First-principles data

Within r2SCAN+rVV10//rev-vdW-DF2, the reaction CH2C(O)CC(CH)O* → CH2C(O)CCO* + CH* on Ir(211) (remark: not checked against measurements) is found to have a surface reaction energy ΔE, each adsorbate in its own cell of -0.07 eV. Within r2SCAN+rVV10, the reaction RuCp2 → C10H9Ru* + H* (by C-H scission; RuCp2 = bis(cyclopentadienyl)ruthenium) at a full inhibitor layer of ethanol (bound by EtOH → C2H5O* + ½ H2; 4.7 per nm²) on clean (111) facet of Cu (lateral cell area: 1.48 nm²) (remark: not checked against measurements; the inhibitors move aside, over an unknown barrier) is found to have a ΔE, separated reactants → adsorbed products of 0.42 eV. Within RPBE//rev-vdW-DF2, the dissociation of BH₂OCH(CH₂N(CH₃)₂)(CH₃)* into BHOCH(CH₂N(CH₃)₂)(CH₃)* and H* on Ni(111) (remark: not checked against measurements) is found to have a surface reaction energy ΔE, each adsorbate in its own cell of -0.39 eV. the reaction HI* + O* → OH* + I* on Mo(110) was studied in optB88-vdW//rev-vdW-DF2 (remark: not checked against measurements), where its surface reaction energy ΔE, each adsorbate in its own cell equals -1.32 eV. The reaction O-H* + Ru(tmm)(CO)3 → O-Ru(CO)3(tmm·H)* (Ru(tmm)(CO)3 = tricarbonyl(trimethylenemethane)ruthenium) at a full inhibitor layer of bis(dimethylamino)dimethylsilane (bound by SiMe2(NMe2)2 + H* → SiC4H12N* + C2H7N; 1.8 per nm²) on OH-terminated amorphous Al₂O₃ (7.2 OH nm⁻²) (lateral cell area: 1.11 nm²) was studied in optB88-vdW//r2SCAN+rVV10 (remark: not checked against measurements; one patch of a glass that a learned potential made; the slab has a lower form), where its ΔE, separated reactants → adsorbed products equals 0.47 eV. the reaction Al(Me-amd)Cl* → Al(Me-amd)* + Cl* on Al-terminated θ-CuAl2(001) (Me-amd: N,N'-dimethylacetamidinate) was studied in rev-vdW-DF2 (remark: this method puts whole depositions too far uphill), where its surface reaction energy ΔE, each adsorbate in its own cell equals 0.44 eV. Within r2SCAN+rVV10//rev-vdW-DF2, the surface reaction Ni(CH₂CHCH₂)₂(ads) + H(ads) → Ni(CH₂CHCH₂)(ads) + CH₃CHCH₂(ads) on Al/Ni-terminated NiAl(110) (remark: this method puts whole depositions too far uphill) is found to have a surface reaction energy ΔE, each adsorbate in its own cell of -0.55 eV. The reaction Si-C + H2O → Si-OH + H-C of one molecule with one Si-C bond in SiCO glass without hydrogen (carbon content 9 at.%, represented by Si₄₂C₁₀O₆₄) (scissile bond 1.94 Å, one site picked for a low-lying TS, Si reaction center bound to 3 O and 1 C, departing C bound to 4 Si at 106°, 110° and 114° from the scissile bond) was studied in r2SCAN on r2SCAN+rVV10 geometries (remark: the same calculation in r2SCAN+rVV10 missed its lab check on reaction energies; the glass is a bond-switching model), where its E(product) − E(empty glass) − E(free molecule) equals -1.23 eV. The reaction Mo(NMe2)4 → C8H23MoN4* + H* (by C-H scission; Mo(NMe2)4 = tetrakis(dimethylamido)molybdenum) on clean C54-TiSi₂(001) (lateral cell area: 1.57 nm²) was studied in optB88-vdW//r2SCAN+rVV10 (remark: not checked against measurements; other bonds change too; the slab has a lower form), where its ΔE, separated reactants → adsorbed products equals -3.75 eV. Within optB88-vdW//rev-vdW-DF2, the reaction Ta(N(CH3)2)* → Ta* + N(CH3)2* on N-terminated ε-TaN(10-11) (remark: this method puts whole depositions too far uphill) is found to have a surface reaction energy ΔE, each adsorbate in its own cell of 0.35 eV. Within rev-vdW-DF2//r2SCAN+rVV10, the reaction O-[C4H12NSi]* + HfCp2Cl2 → O-Hf(C5H5)2Cl* + [C4H12NSi]Cl (HfCp2Cl2 = dichlorobis(cyclopentadienyl)hafnium) at a full inhibitor layer of bis(dimethylamino)dimethylsilane (bound by SiMe2(NMe2)2 + H* → SiC4H12N* + C2H7N; 2.1 per nm²), less one molecule per cell, on OH-terminated amorphous SiO₂ (4.1 OH nm⁻²) (lateral cell area: 1.45 nm²) (remark: not checked against measurements; one patch of a glass that a learned potential made; the reference layer relaxed to a lower form; the slab has a lower form) is found to have a ΔE, separated reactants → adsorbed products of 0.06 eV and an overall energy change of reaction from isolated reactants to isolated products of 0.25 eV. the surface reaction N(CH₃)₃* → CH₃N(CH₂)CH₃* + H* on the Al-terminated γ-TiAl(110) surface was studied in rev-vdW-DF2 (remark: not checked against measurements), where its surface reaction energy ΔE, each adsorbate in its own cell equals 0.03 eV.